Calculated properties

1. CuPTe2 [No. 15]: r2SCAN+rVV10 density 5.51 g/cm³, cohesive energy 3.17 eV/atom, states at Fermi level 0.023 per eV per atom
2. tetragonal Co$_{2}$Zn$_{2}$N [P4/mmm]: DFT (PBEsol) bulk modulus 189 GPa
3. Ta5NbIr4Pt2Al4Sb2 [C2], neutral Pt vacancy: r2SCAN meta-GGA change of the net moment by a vacancy 0.00 μB
4. triclinic YIn$_{30}$MoSe$_{40}$S$_{8}$ [P1]: r2SCAN+rVV10 formation energy -0.66 eV/atom
5. TlY2Pa3O12 [P-3m1]: r2SCAN meta-GGA density 8.93 g/cm³, energy above competing phases 14 meV/atom, cohesive energy 7.02 eV/atom
6. orthorhombic Co$_{3}$GeAs$_{2}$ [Pnma]: r2SCAN meta-GGA formation energy -0.19 eV/atom
7. NiFeTh3N5 [C2/m], (11-2) surface: r2SCAN+rVV10 surface energy 1.59 J/m2
8. alpha-Bi$_{2}$O$_{3}$: DFT (PBEsol) shear modulus 32 GPa, Young's modulus 83 GPa [expt.: Bi2O3 (β (tetragonal)): Young's modulus = 90 GPa (490 nm film on fused quartz, (021) oriented, nanoindentation)]
9. trigonal Zn$_{3}$N$_{2}$ [P-3m1]: r2SCAN meta-GGA bulk modulus 115 GPa
10. orthorhombic CuInSe$_{2}$ [Cmmm]: r2SCAN+rVV10 magnetic moment 0.00 μB/atom
11. tetragonal PbVO$_{3}$: HSE06 hybrid DFT formation energy -2.04 eV/atom
12. tetragonal Li$_{2}$MgNiAs$_{2}$ [I-42d], (101)-oriented surface: RPBE adsorption energy of H by RPBE -0.03 eV